DFT results

DFT-PBEsol run on amorphous SiO2 with 4.1 OH per nm², band of the symmetric Si-O stretch of O bonded to C and Si (mixed with the Si-C stretch of CH2 bonded to C and Si; one mode per cell) at the reacting site after the step O-H* + Si(nPr)(OMe)3 → O-Si(nPr)(OMe)2* + MeOH, 1.5 nm² cell (remark: such values missed their lab check in r2SCAN+rVV10; one small patch, and a learned potential made the glass; another conformer than in r2SCAN+rVV10; the product may have lower forms) finished: harmonic wavenumber = 778 cm^-1